DFT results

When the gas-phase dissociative electron attachment e⁻ + SnH(OMe) → SnH + OCH3⁻ is calculated with B2GP-PLYP-D3(BJ)//ωB97X-D3(BJ) (remark: not checked against measurements), the thermochemical threshold at 0 K is 1.82 eV.
When the dissociative attachment process e + Ge(O)H2 → H + Ge(O)H⁻ in the gas phase is calculated with r2SCAN-D4//ωB97X-D3(BJ) (remark: not checked against measurements), the thermochemical threshold at 0 K is 0.73 eV.
When the gas-phase dissociative electron attachment e⁻ + C5Me5H → C10H15⁻ (SMILES [CH2]C1=C(C)C(C)C(C)=C1C) + H (parent molecule: pentamethylcyclopentadiene) is calculated with B2GP-PLYP-D3(BJ)//ωB97X-D3(BJ) (remark: not checked against measurements), the thermochemical threshold at 0 K is 3.09 eV.
We ran r2SCAN-D4//ωB97X-D3(BJ) on electron-attachment-induced NH2 loss from gas-phase ZrCl(NH2)2 giving ZrCl(NH2)⁻ (remark: not checked against measurements) and found that its thermochemical threshold at 0 K is 3.70 eV.
We ran r2SCAN-D4//ωB97X-D3(BJ) on the gas-phase dissociative electron attachment e⁻ + SiEtF3 → SiEtF2 + F⁻ (remark: not checked against measurements) and found that its thermochemical threshold at 0 K is 3.59 eV.
When the gas-phase dissociative ionization e⁻ + Zn(CH2tBu)Cl → ZnCl + CH2tBu⁺ (rearranged) + 2 e⁻ is calculated with r2SCAN-D4//ωB97X-D3(BJ) (remark: not checked against measurements), the thermochemical threshold at 0 K is 9.38 eV.
We ran B2GP-PLYP-D3(BJ)//ωB97X-D3(BJ) on the gas-phase EI fragmentation InH(OH2) + e⁻ → [In(OH2)]⁺ + H + 2e⁻ (remark: not checked against measurements) and found that its thermochemical threshold at 0 K is 7.48 eV.
When the gas-phase dissociative electron attachment e⁻ + WF5(SH) → WF5 + SH⁻ is calculated with PBE0-D3(BJ)//ωB97X-D3(BJ) (remark: not checked against measurements), the thermochemical threshold at 0 K is 0.18 eV.
We ran CCSD(T)//ωB97X-D3(BJ) on the electron-attachment-induced cleavage of vapor-phase RuH2F into neutral RuH2 and the atomic fluorine anion (remark: not checked against measurements; a species has a lower, rearranged form) and found that its thermochemical threshold at 0 K is 0.82 eV.
When the gas-phase EI fragmentation PtOCl + e⁻ → [PtCl]⁺ + O + 2e⁻ is calculated with B2GP-PLYP-D3(BJ)//ωB97X-D3(BJ) (remark: not checked against measurements; a ground state's spin is unsure), the thermochemical threshold at 0 K is 13.42 eV.
We ran ωB97M-V//ωB97X-D3(BJ) on the gas-phase ion-pair formation e⁻ + AlCpMe2 → AlMe2⁺ + Cp⁻ + e⁻ (remark: not checked against measurements) and found that its thermochemical threshold at 0 K is 7.73 eV.
We ran r2SCAN-D4//ωB97X-D3(BJ) on the gas-phase dissociative electron attachment e⁻ + ScCl2(SMe) → ScCl2 + SMe⁻ (remark: not checked against measurements) and found that its thermochemical threshold at 0 K is 2.06 eV.
When the gas-phase dissociative electron attachment e⁻ + AlF3(SMe2) → AlF2(SMe2) + F⁻ is calculated with ωB97M-V//ωB97X-D3(BJ) (remark: not checked against measurements), the thermochemical threshold at 0 K is 3.74 eV.
When the gas-phase dissociative ionization e⁻ + Mo(cod)(CO)4 → Mo(cod)(CO)3 + CO⁺ + 2 e⁻ (cod: 1,5-cyclooctadiene) is calculated with r2SCAN-D4//ωB97X-D3(BJ) (remark: not checked against measurements), the thermochemical threshold at 0 K is 15.45 eV.
When the gas-phase ion-pair formation e⁻ + BrF2 → BrF⁺ + F⁻ + e⁻ is calculated with CCSD(T)//ωB97X-D3(BJ) (remark: not checked against measurements), the thermochemical threshold at 0 K is 9.47 eV.
When the electron-attachment-induced cleavage of vapor-phase SiH3(CF3) into neutral SiH2(CF3) and the atomic hydrogen anion is calculated with ωB97M-V//ωB97X-D3(BJ) (remark: not checked against measurements), the thermochemical threshold at 0 K is 3.21 eV.